DFT results

An O atom (of a hydroxyl; neighbours Ga at 1.97 Å (which has 4 O), In at 2.23 Å (5 O), In at 2.58 Å (6 O); H at 0.993 Å; 0.99 Å from the defect) at interstitial H (charge -1; as a hydroxyl; nearest metals Ga at 2.3 Å, Ga at 2.5 Å, In at 2.7 Å, In at 2.9 Å and Ga at 2.9 Å) in amorphous InGaZnO₄ cooled from the melt at 3 K/ps was studied in LAK ΔSCF on r2SCAN geometries (remark: a learned potential made the glass; it may ionize in a larger cell; metals trap two of the electrons, and in HSE06 such forms are almost never as stable as charge +1; includes a lasting rearrangement of the glass; without the cell's charged background, about 0.2 eV higher per unit of positive charge), where its core-level O 1s binding-energy shift (relative to its element's mean in the defect-free film) equals 1.67 eV.